Calculations on the reaction InBr3* → In vacancy + InBr3(g) at a top In atom (originally bonded to 3 O and 3 F) on fluorinated (111) surface of cubic bixbyite In2O3, 3.4 F atoms/nm² (1.78 nm² cell) with ωB97M-V//r²SCAN+rVV10 (remark: not checked against measurements; a state may be metastable) yield a ΔE_des of the etch product of 5.66 eV.

Calculations on the Y-Au compound YAu2 in I4/mmm, #139 with r²SCAN+SOC + Boltzmann transport (remark: the same calculation in r2SCAN missed its lab check) yield an electron-phonon resistivity at 295 K along [100] of 13.6 micro-ohm cm, an electron-phonon resistivity at 295 K along [001] of 10.5 micro-ohm cm and a phonon-limited electrical resistivity at 295 K, averaged over directions of 12.4 micro-ohm cm.

Calculations on a vacancy on the Ga sublattice in monoclinic Ga2O3 (charge 0, spin 1/2, on the Ga site with 4 O at a mean 1.84 Å, about C1 symmetry, nucleus: Ga with 5 O at 1.87 to 2.08 Å, part of the defect, 3.19 Å from the atom with the most spin) with r²SCAN on HSE06 geometries (remark: this charge is never the stable one) yield a CQ(⁶⁹Ga) of -26.2 MHz and a spin-up minus spin-down electron count in the atom's Voronoi cell of -0.001 electrons.

Calculations on Cp adsorbed on Si-terminated ZrSi2(021) (axes c < a < b) with r²SCAN+rVV10//rev-vdW-DF2 (remark: the same calculation in rev-vdW-DF2 missed its lab check) yield a formation energy w.r.t. CH4(g) + H2(g) of 5.70 eV.

Calculations on Cu substituting for Al at the Σ3 (112)[1-10] symmetric tilt grain boundary in CsCl-type RhAl (one solute atom per 0.87 nm²) with RPBE (remark: not checked against measurements) yield a solute-induced change in the work of separation per solute atom in the Rice-Wang model, lowest-energy site on either fracture surface (negative = embrittling) of 0.32 eV.

With optB88-vdW//rev-vdW-DF2, we obtain for the decomposition CH3N* → CH3* + N* over Al-terminated γ-TiAl(110) (remark: the same calculation in rev-vdW-DF2 missed its lab check) a reaction barrier measured from the adsorbed reactant of 1.04 eV.

With B2GP-PLYP-D3(BJ)//ωB97X-D3(BJ), we obtain for the gas-phase dissociation Si(NEt2)(OMe)2 → Si(OMe)2 + NEt2 (remark: not checked against measurements) a bond cleavage energy at 0 K of 1.94 eV.

Calculations on the reactant complex of the gas-phase reaction Ru(cymene) + Si(NH2)4 → RuH(NHSi(NH2)3)(cymene) (triplet; second reactant: a molecular model of an amino group; surface modeled: silicon nitride; cymene: p-cymene) with ωB97M-V//ωB97X-D3(BJ) (ωB97X-V for some structures) (remark: not checked against measurements) yield an enthalpy at 298 K with respect to the infinitely separated reactants of -110.3 kJ mol⁻¹.

Calculations on a C atom (in C5H9O2; bonded to H, O and 2 C) of reacted acetylacetone (enol) (turned into C5H9O2 (with H from the slab, on Si)) on hydrogen-passivated Si(110) surface with one H per outermost Si atom (coverage 0.80 per nm²) with HSE06 ΔSCF on r²SCAN+rVV10 geometries (remark: not checked against measurements; other products may be lower) yield a C 1s core-electron binding energy shift (ΔCEBE) relative to C attached to O and 2 C in gas-phase 2,4-pentanedione, with bond lengths to heavy atoms of 1.25, 1.43 and 1.50 Å of -1.89 eV.

Calculations on H at an interstitial site in Al in Fm-3m, #225 (another low site, H next to 6 Al, 1.99 Å from the nearest ideal Al site) with r²SCAN+rVV10 on rescaled r²SCAN geometries (remark: not checked against measurements) yield a ΔE without ZPE vs. the lowest-energy r2SCAN site (H next to 4 Al) of 0.11 eV.

Calculations on the reaction N-H* + HfCl4 → N-HfCl3* + HCl at a full inhibitor layer of 2,2,6,6-tetramethyl-3,5-heptanedione (enol) (bound by Hthd + NH2* → C11H19O2* + NH3; 1.7 per nm²) on amorphous Si3N4 with 4.3 NH2 and 4.3 NH per 100 Å² of surface (1.16 nm² cell) with rev-vdW-DF2//r²SCAN+rVV10 (remark: not checked against measurements; its edge-sharing tetrahedra may be unusually reactive; one patch of a glass that a learned potential made; the slab has a lower form) yield a reaction energy between isolated reactants and isolated products of 1.35 eV.

Calculations on H at the Σ9 symmetric tilt grain boundary with [1-10] tilt axis and (221) habit plane in fcc Cu (one solute atom per 0.77 nm²) with RPBE (remark: the same calculation in r2SCAN missed its lab check) yield a ΔE_seg for the lowest-energy segregation site, bulk Cu interstitial reference (negative = attractive) of -0.15 eV.

Calculations on gaseous GeCl3(NMe2) with PBE0-D3(BJ) yield a shortest Ge-Cl bond in the coordination sphere of the central atom of 2.123 angstrom, a longest center-to-ligand Ge-Cl distance of 2.145 angstrom, an interatomic distance between the central germanium atom and the nitrogen atom of the ligand of 1.799 angstrom, an intrinsic atomic orbital charge on the central Ge of 1.11 e and a net Bader charge on the Ge center of 2.03 e.

Calculations on the gas-phase dissociative ionization e⁻ + TaF5(py) → TaF4(py) + F⁺ + 2 e⁻ (py: pyridine) with ωB97M-V//ωB97X-D3(BJ) (remark: not checked against measurements) yield a reaction threshold energy from thermochemistry at 0 K of 23.72 eV.

With ωB97M-V/SMD//B3LYP-D4, we obtain for the cleavage of the Si-Si bond in the Si model cluster Si(SiH3)2(OH)-SiH3 by HO2⁻ in aqueous solution with retention of the anion's O-O bond (3 further explicit waters, etchant at 1 mol/L, associative path) (remark: this method missed its lab check) a ΔG of the product complex vs. separated reactants (25 °C) of -85.1 kJ mol⁻¹.

With scalar-relativistic r²SCAN, we obtain for an isolated Ti⁰–Tl⁰ atom pair (lowest electronic state found) an energy spacing of the two most stable electronic configurations identified at an interatomic distance of 0.7 Å of 0.43 eV, an energy spacing of the two most stable electronic configurations identified at an interatomic distance of 0.8 Å of 0.19 eV, an energy spacing of the two most stable electronic configurations identified at an interatomic distance of 0.9 Å of 0.50 eV, an energy spacing of the two most stable electronic configurations identified at an interatomic distance of 1 Å of 0.54 eV, an energy spacing of the two most stable electronic configurations identified at an interatomic distance of 1.1 Å of 0.14 eV and an energy spacing of the two most stable electronic configurations identified at an interatomic distance of 1.2 Å of 0.29 eV.